Calculated properties

| formula | space group | system | theory | remark | result |
|---|---|---|---|---|---|
| RhBa3C3N3 | P63/m | uniaxial strain ∥ [11-20]: +1.6% | r²SCAN | - | hole effective mass mh* harmonically averaged over directions 1.456 m₀; strain energy 0.993 meV atom⁻¹; uniaxial stress (tension positive) 1.024 GPa |
| delafossite CuLaO2 | R-3m | -1.5% equibiaxial strain in (11-20) | PBEsol | doubtful | hole effective mass mh* harmonically averaged over directions 1.877 m₀ |
| LaOH | F-43m | - | vdW-DF3-opt1 | doubtful | hole effective mass mh* harmonically averaged over directions 1.400 m₀ |
| Mg2AgAlS4 | Aem2 | - | SOGGA11 | doubtful | hole effective mass mh* harmonically averaged over directions 1.294 m₀ |
| BaFeSeO6 | P312 | - | HSE06 | - | hole effective mass mh* harmonically averaged over directions 2.374 m₀; maximum local spin moment 1.946 Bohr magnetons |
| Cs4Ag2AsBi | Amm2 | - | r²SCAN | - | hole effective mass mh* harmonically averaged over directions 1.380 m₀ |
| MoV2O8 | Cmm2 | - | PBEsol | - | hole effective mass mh* harmonically averaged over directions 1.944 m₀ |
| BiO2 | C2/c | +2% equibiaxial strain in (001) | r²SCAN | doubtful | hole effective mass mh* harmonically averaged over directions 1.960 m₀ |
| Ga7InSe7S | P3m1 | +3% equibiaxial strain in (0001) | r2SCAN+D3(BJ) | - | hole effective mass mh* harmonically averaged over directions 0.255 m₀; strain energy 15.44 meV atom⁻¹; mean in-plane normal stress in the tension-positive convention 3.235 GPa |
| Ti4Bi2NaRbO12 | Amm2 | - | PBEsol | doubtful | hole effective mass mh* harmonically averaged over directions 1.500 m₀ |
| YBrClI | P-1 | uniaxial strain ∥ [010]: +0.5% | LDA | - | hole effective mass mh* harmonically averaged over directions 3.330 m₀ |
| MgHgCdS3 | P3m1 | - | PBEsol | - | hole effective mass mh* harmonically averaged over directions 0.254 m₀; G_Hill 16.94 GPa; isotropic Young's modulus in the Voigt–Reuss–Hill (VRH) scheme 46.42 GPa; C11 89.37 GPa; C12 49.27 GPa |
| Sr2CPNIBr | Pm | - | PBEsol | doubtful | hole effective mass mh* harmonically averaged over directions 1.376 m₀ |
| Mo2WSe6 | P-6m2 | -1.5% equibiaxial strain in (0001) | r²SCAN | doubtful | hole effective mass mh* harmonically averaged over directions 1.356 m₀ |
| C9H5N | P-1 | +1.5% biaxial strain in the (001) plane | HSE06+D3(BJ) | doubtful | hole effective mass mh* harmonically averaged over directions 2.596 m₀ |
| Ba2ScBiO2Te3 | Cm | - | PBEsol | doubtful | hole effective mass mh* harmonically averaged over directions 0.955 m₀ |